First-principles data

r2SCAN meta-GGA gives the (131) surface of NbNiSi [Cmcm] a γ_surf of 2.58 J m-2.

r2SCAN+DMFT at 600 K with a fixed double counting, paramagnetic predicts that triclinic Re₂Mo₄TiSe₈ [No. 2] (double counting: fixed, bands: r2scan, kelvin: 600) has a largest dynamically screened local magnetic moment along a single axis in the paramagnetic phase (DMFT) of 1.65 μB and a maximum instantaneous local moment along a single axis (DMFT) of 1.95 μB.

r2SCAN+U gives triclinic TcFeO₃ [No. 2] a shear modulus G of 57 GPa and an E of 153 GPa.

r2SCAN meta-GGA predicts that CaCr6Sn [Pmma] has a cell volume per atom of 17.0 A^3/atom.

r2SCAN meta-GGA gives tetragonal Ni₃La₄Ca₂N₆ [No. 139] a density of 5.91 g cm⁻³, an energy relative to competing phases of 24 meV atom⁻¹, an E_coh of 5.28 eV atom⁻¹ and a DOS at E_F of 0.12 per eV per atom.

r2SCAN+rVV10 predicts that rhombohedral Ga₃S₇ [No. 166] has a net magnetic moment μ of 0.00 Bohr magnetons per atom.

r2SCAN meta-GGA gives CoTe [P63/mmc] a density of 8.30 g cm⁻³, an energy relative to competing phases of 86 meV atom⁻¹, an E_coh of 3.54 eV atom⁻¹ and a DOS at E_F of 0.31 per eV per atom. In the lab, it shows a density of 8.77 g/cm³ (B8).

r2SCAN+rVV10 predicts that Ge3Se7 [C2] has a cell volume per atom of 27.4 A^3/atom.

r2SCAN+rVV10 predicts that triclinic CuAgPO₄ [No. 2] has a maximum on-site magnetic moment of 0.68 μB, a spontaneous magnetization of 0.00 T and an energetic preference for ferromagnetism over the lowest-lying alternative ordering of -9 meV per magnetic atom.

r2SCAN meta-GGA predicts that rhombohedral NbZr₂MgO₃N₃ (11-26) [No. 146] has a γ_surf of 1.67 J m-2.

r2SCAN meta-GGA predicts that SrAl3Ge2 [R-3m] has a net magnetic moment μ of 0.00 Bohr magnetons per atom.

r2SCAN+U gives monoclinic VCuO₂ [No. 12] an E(trial's own order) − E(lowest order found, collinear or not) of 0.0 meV per magnetic atom, a stabilisation energy of non-collinear magnetic order at fixed crystal structure of 0.0 meV per magnetic atom, an E(lowest collinear) − E(noncollinear) of 0.0 meV per magnetic atom, a stabilisation energy of non-coplanar magnetic order with respect to the lowest-energy planar or collinear order of 0.0 meV per magnetic atom, a μ₀M (noncollinearity allowed) of 0.00 T and a net moment per magnetic atom from an unconstrained noncollinear calculation of 0.00 μB.

r2SCAN meta-GGA predicts that Sr3YAs3 [R3c] (no spin) has a density of 4.80 g cm⁻³ and an E_coh of 4.07 eV atom⁻¹.

r2SCAN+rVV10 gives rhombohedral Bi₃In₄Cs [No. 167] a shear modulus G of 15 GPa and an E of 38 GPa.

r2SCAN+U gives CuCoF3 [C2/m] an E_form of -1.78 eV atom⁻¹.

GGA-PBEsol gives GeV2N4 [Fd-3m] (remark: the magnetic order is undecided) a maximum on-site magnetic moment of 0.26 μB, a spontaneous magnetization of 0.11 T, an absolute value of the spin polarization at E_F of 2 % and an energetic preference for ferromagnetism over the lowest-lying alternative ordering of 4 meV per magnetic atom.

r2SCAN+rVV10 gives tetragonal Al₂Co₂S₅ [No. 82] a density of 3.52 g cm⁻³, an energy relative to competing phases of 33 meV atom⁻¹ and an E_coh of 4.55 eV atom⁻¹.

G0W0 from HSE06 gives LiLa2TaO6 [P21/c] (start: HSE06) a lowest direct QP gap from one-shot GW starting from HSE06 of 6.70 eV and a difference between the lowest direct and fundamental band gaps (E_dir − E_g) from G₀W₀ on top of HSE06 of 0.08 eV.

r2SCAN meta-GGA gives cubic AlFe₇ (110) [No. 229] a γ_surf of 2.38 J m-2.

r2SCAN+rVV10 gives orthorhombic SnRuSi₂As₅ [No. 29] a density of 5.86 g cm⁻³, an energy relative to competing phases of 123 meV atom⁻¹, an E_coh of 4.01 eV atom⁻¹ and a DOS at E_F of 0.22 per eV per atom.

r2SCAN meta-GGA predicts that NiCoMnO5(OH) [Pmn21] has a density of 5.57 g cm⁻³, an energy relative to competing phases of 44 meV atom⁻¹ and an E_coh of 4.53 eV atom⁻¹.

r2SCAN+rVV10 gives PmP2O6Br [P21/c] a density of 3.49 g cm⁻³ and an energy relative to competing phases of 49 meV atom⁻¹.

r2SCAN meta-GGA predicts that tetragonal CoY₂LiC₂ [No. 136] has a maximum on-site magnetic moment of 1.50 μB, a spontaneous magnetization of 0.24 T, an absolute value of the spin polarization at E_F of 33 % and an energetic preference for ferromagnetism over the lowest-lying alternative ordering of 6 meV per magnetic atom.

HSE06 hybrid DFT predicts that CuHgO2 [P41212] has a mean altermagnetic spin-splitting energy calculated with the HSE06 hybrid functional of 0.047 eV.